Calculated properties

We ran DD-PBE0 on HSE06 geometries on Sn incorporated on the Al sublattice (Sn_Al) in corundum (Al2O3) (charge 0, spin 1/2, about C3 symmetry, nucleus: Al with 6 O at 1.85 to 2.01 Å, 4.94 Å from the atom with the most spin, mean of 3 alike) (remark: this charge is never the stable one; the isotropic part lacks core polarization) and found that its isotropic ²⁷Al hyperfine coupling a is 3.46 MHz and its axial ²⁷Al hyperfine coupling b (A∥ = a + 2b) is 0.23 MHz.